GdCdTiSbO7 (space group Imma) by DFT (r2SCAN) -> magnetic moment 0.00 μ_B/atom
V₅MoSi₂ (space group P4̄m2, no. 115) by DFT (r2SCAN) -> magnetic moment 0.08 μ_B/atom
CuMgSi₄O₁₀ (space group P4/ncc, no. 130) by r2SCAN+U -> magnetic moment 0.06 μ_B/atom
Ba₆Ca₃Mg (space group P2₁/m, no. 11) by DFT (r2SCAN) -> magnetic moment 0.03 μ_B/atom